| Crystal | Space group | System | Method | Remark | Result |
|---|---|---|---|---|---|
| Si | - | nearest-neighbor Al_Si–B_Si pair, μ_tot(q = 0) = 0 μB, μ_tot(q = -1) = 1 μB | HISS | from an extrapolated curve; such values missed their lab check | reorganisation energy λ for q = 0, starting at the q = -1 equilibrium geometry 0.24 eV; HR factor, q = 0, starting at the q = -1 geometry 13 |
| monoclinic HfO2 | P21/c | nearest-neighbor N_O–N_O pair, 3-fold Hf-coordinated O site (mean distance 2.08 Å) and 3-fold Hf-coordinated O site (mean distance 2.08 Å), total magnetic moment 2 μB for q = +2 and 1 μB for q = +1 | r²SCAN | the spin is unsure; such values missed their lab check | reorganisation energy λ for q = +2, starting at the q = +1 equilibrium geometry 1.17 eV; HR factor, q = +2, starting at the q = +1 geometry 29; effective harmonic phonon energy of the q = +2 potential energy curve in the +2/+1 configuration coordinate diagram 34 meV; reorganisation energy λ for q = +1, starting at the q = +2 equilibrium geometry 1.15 eV; HR factor, q = +1, starting at the q = +2 geometry 29; effective harmonic phonon energy of the q = +1 potential energy curve in the +2/+1 configuration coordinate diagram 34 meV |
| bixbyite In2O3 | Ia-3 | F_i, μ_tot(q = 0) = 1 μB, μ_tot(q = -1) = 0 μB | r²SCAN | from an extrapolated curve; such values missed their lab check | reorganisation energy λ for q = 0, starting at the q = -1 equilibrium geometry 0.80 eV |
| wurtzite AlN | P63mc | W on Al's site, net spin 1 μB at charge +2 and 2 μB at charge +1 | DD-r2SCAN | such values missed their lab check | reorganisation energy λ for q = +2, starting at the q = +1 equilibrium geometry 0.83 eV; HR factor, q = +2, starting at the q = +1 geometry 14; effective harmonic phonon energy of the q = +2 potential energy curve in the +2/+1 configuration coordinate diagram 52 meV; reorganisation energy λ for q = +1, starting at the q = +2 equilibrium geometry 0.83 eV; HR factor, q = +1, starting at the q = +2 geometry 14; effective harmonic phonon energy of the q = +1 potential energy curve in the +2/+1 configuration coordinate diagram 50 meV |
| zinc-blende GaAs | F-43m | Zr on Ga's site, net spin 0 μB at charge +1 and 1 μB at charge 0 | HSE | such values missed their lab check | reorganisation energy λ for q = +1, starting at the q = 0 equilibrium geometry 0.09 eV; HR factor, q = +1, starting at the q = 0 geometry 4.4; effective harmonic phonon energy of the q = +1 potential energy curve in the +1/0 configuration coordinate diagram 19 meV; reorganisation energy λ for q = 0, starting at the q = +1 equilibrium geometry 0.09 eV; HR factor, q = 0, starting at the q = +1 geometry 4.3; effective harmonic phonon energy of the q = 0 potential energy curve in the +1/0 configuration coordinate diagram 19 meV |
| GaN | - | nearest-neighbor B_Ga–Li_Ga pair, μ_tot(q = 0) = 0 μB, μ_tot(q = -1) = 1 μB | DD-r2SCAN | the same atoms are lower as another defect; a lower electronic state was found; such values missed their lab check | reorganisation energy λ for q = 0, starting at the q = -1 equilibrium geometry 1.15 eV |
| ZnSe | - | P_Se, μ_tot(q = +1) = 0 μB, μ_tot(q = 0) = 1 μB | DD-r2SCAN | from an extrapolated curve; such values missed their lab check | reorganisation energy λ for q = +1, starting at the q = 0 equilibrium geometry 0.70 eV |
| romarchite (SnO) | - | V_O, μ_tot(q = +2) = 0 μB, μ_tot(q = +1) = 1 μB | r²SCAN | one charge is never the lowest (negative U); such values missed their lab check | reorganisation energy λ for q = +2, starting at the q = +1 equilibrium geometry 0.55 eV; HR factor, q = +2, starting at the q = +1 geometry 27; effective harmonic phonon energy of the q = +2 potential energy curve in the +2/+1 configuration coordinate diagram 16 meV; effective harmonic phonon energy of the q = +1 potential energy curve in the +2/+1 configuration coordinate diagram 16 meV |
| wurtzite BeO | - | V_Be, μ_tot(q = 0) = 2 μB, μ_tot(q = -1) = 1 μB | DD-r2SCAN | such values missed their lab check | reorganisation energy λ for q = 0, starting at the q = -1 equilibrium geometry 1.37 eV; HR factor, q = 0, starting at the q = -1 geometry 14; effective harmonic phonon energy of the q = 0 potential energy curve in the 0/-1 configuration coordinate diagram 91 meV; reorganisation energy λ for q = -1, starting at the q = 0 equilibrium geometry 1.49 eV; HR factor, q = -1, starting at the q = 0 geometry 14; effective harmonic phonon energy of the q = -1 potential energy curve in the 0/-1 configuration coordinate diagram 103 meV |
| monoclinic ZrO2 | P21/c | Pt on Zr's site, net spin 1 μB at charge +1 and 0 μB at charge 0 | HISS | such values missed their lab check | reorganisation energy λ for q = +1, starting at the q = 0 equilibrium geometry 1.11 eV; HR factor, q = +1, starting at the q = 0 geometry 29; effective harmonic phonon energy of the q = +1 potential energy curve in the +1/0 configuration coordinate diagram 32 meV; reorganisation energy λ for q = 0, starting at the q = +1 equilibrium geometry 1.15 eV; HR factor, q = 0, starting at the q = +1 geometry 28; effective harmonic phonon energy of the q = 0 potential energy curve in the +1/0 configuration coordinate diagram 36 meV |
| CuAu-I ordered InGaAs2 | P-4m2 | Fe_Ga, μ_tot(q = 0) = 5 μB, μ_tot(q = -1) = 4 μB | DD-r2SCAN | such values missed their lab check | reorganisation energy λ for q = 0, starting at the q = -1 equilibrium geometry 0.08 eV; HR factor, q = 0, starting at the q = -1 geometry 4.3; effective harmonic phonon energy of the q = 0 potential energy curve in the 0/-1 configuration coordinate diagram 18 meV; reorganisation energy λ for q = -1, starting at the q = 0 equilibrium geometry 0.08 eV; HR factor, q = -1, starting at the q = 0 geometry 4.2; effective harmonic phonon energy of the q = -1 potential energy curve in the 0/-1 configuration coordinate diagram 18 meV |
| zincblende BN | - | V_N, μ_tot(q = +1) = 0 μB, μ_tot(q = 0) = 1 μB | HSE | such values missed their lab check | reorganisation energy λ for q = +1, starting at the q = 0 equilibrium geometry 1.05 eV; HR factor, q = +1, starting at the q = 0 geometry 12; effective harmonic phonon energy of the q = +1 potential energy curve in the +1/0 configuration coordinate diagram 80 meV; reorganisation energy λ for q = 0, starting at the q = +1 equilibrium geometry 0.72 eV; HR factor, q = 0, starting at the q = +1 geometry 9.3; effective harmonic phonon energy of the q = 0 potential energy curve in the +1/0 configuration coordinate diagram 68 meV |